Simulation summary

1. reaction of H2O2 with Ge(GeH3)2(OGeH3)2 in water to give H2O and Ge(GeH3)(OGeH3)3, undissociated molecules at 1 mol/L in pure water, no explicit solvent: ωB97M-V/C-PCM//B3LYP-D4 (remark: checked against only a few measurements) ΔrG(25 °C) -378.9 kJ/mol
2. aluminum antimonide [F-43m], Al PKA, bonded to 4 Sb, 144-atom cell at 0 K, kicked along [-1 0.15 0.55], 46° from pointing at a bonded neighbour, on a line that passes 1.2 Å from the Sb atom 5.0 Å ahead: r²SCAN molecular dynamics peak kinetic energy of any non-PKA atom (18.8 eV recoil) 3.8 eV, peak kinetic energy of any non-PKA atom (20.6 eV recoil) 4.7 eV